AgCoZnGa (F-43m) by DFT-PBEsol → frequency of the lowest Γ-point optical mode (negative values denote imaginary frequencies) 130.0 1/cm